orthorhombic Mg2ZnO3 in Cmc2_1 by HSE06 (remark: doubtful: it includes the strain energy of another functional's geometry) -> energy of mixing from ZnO and MgO in the P63mc structure -5.410 meV/atom
trigonal Ba3HfZrTiO9 in P3m1, (0001) biaxial strain, ε∥ = +2%, ε⊥ = 0 by PET-OMat-S+D3(BJ) (machine-learned potential) (remark: without LO-TO splitting) -> highest zone-center phonon frequency 729 cm⁻¹
BaGa2S2Se2 in Cccm by PET-OMAD-S (machine-learned potential) -> bulk modulus 31 GPa
orthorhombic Sr2GaGe in Amm2 by HSE06 -> density of states within about 0.2 eV of the Fermi level 0.276 states/eV per atom, mean Fermi velocity 4.685 10⁵ m/s
orthorhombic LaAlSe2 in Pmn2_1 by HSE06 -> lowest optical phonon at the zone centre (negative if imaginary) 62.55 cm⁻¹
tetragonal RbK2TaSe4 in I-42m by N12 (remark: doubtful: the cell is unstable against strain in DFT) -> elastic constant C11 30.47 GPa, elastic constant C12 6.85 GPa, elastic constant C13 7.71 GPa, elastic constant C33 17.80 GPa, elastic constant C44 1.45 GPa
hexagonal erbium dialuminide in P6/mmm by PET-OMat-S (machine-learned potential) -> bulk modulus 78 GPa
YbPdCu4 in F-43m by MACE-MPA-0 (machine-learned potential) -> formation energy -0.4 eV per atom
rhombohedral Y2AsTe in R-3m by HSE06 (remark: without LO-TO splitting) -> highest zone-center phonon frequency 213 cm⁻¹
tetragonal aluminum phosphide in P4_2/mnm by PBEsol -> elastic constant C33 160.8 GPa, elastic constant C44 34.25 GPa, Poisson's ratio (Hill average) 0.341, Vickers hardness (empirical estimate) 4.252 GPa, longitudinal speed of sound in a polycrystal 7.214 km/s, transverse speed of sound in a polycrystal 3.542 km/s [experimental value: AlP (zincblende, F-43m): Vickers hardness 9.4 GPa]
trigonal TaV2SiC4 in P3m1, (10-10) biaxial strain, ε∥ = +2%, ε⊥ = 0 by PBEsol -> lowest optical phonon at the zone centre (negative if imaginary) 74.92 cm⁻¹
orthorhombic SrPtSb2 in Cmmm by PBEsol -> density of states within about 0.2 eV of the Fermi level 0.199 states/eV per atom, shear modulus (Hill average) 23.34 GPa, Young's modulus (Hill average) 62.19 GPa, Poisson's ratio (Hill average) 0.332, longitudinal speed of sound in a polycrystal 3.364 km/s, transverse speed of sound in a polycrystal 1.686 km/s
tetragonal ordered Cs0.5Rb0.5Au in P4/mmm by PBE0 -> calculated band gap 1.5 eV
hexagonal molybdenum diboride in P6_3/mmc by PBEsol -> formation energy -0.5 eV per atom [experimental value: MoB2 (hexagonal, P6/mmm): formation enthalpy -0.332 eV/atom (298 K)]
half-Heusler NbIrSn, (001) biaxial strain, ε∥ = +1.6%, ε⊥ = 0 by r2SCAN -> energy relative to the unstrained cell 12.47 meV/atom, mean in-plane stress, positive in tension 6.297 GPa
trigonal Ga5AlP6 in P31m by PET-OMat-S+D3(BJ) (machine-learned potential) -> volume 20 Å³ per atom